{"compound": "a Si vacancy with added 4 H near the interface of HfSiO4 on Si(001)", "system": "3.1 Å into the Si from interface 1, the upper (001) face of Si against HfSiO4", "method": "HSE06", "remark": "one site in one model; includes a wider rearrangement of the stack; the defect moves or rebonds away from this site; not checked against measurements", "binding energy (positive if bound) relative to 4 separate atoms of interstitial H 7.9 Å into the Si (Fermi level at the VBM of Si) [eV]": 4.94, "binding energy (positive if bound) relative to 4 separate atoms of interstitial H 7.9 Å into the Si (Fermi level at mid-gap of Si) [eV]": 7.19, "binding energy (positive if bound) relative to 4 separate atoms of interstitial H 7.9 Å into the Si (Fermi level at the CBM of Si) [eV]": 6.66}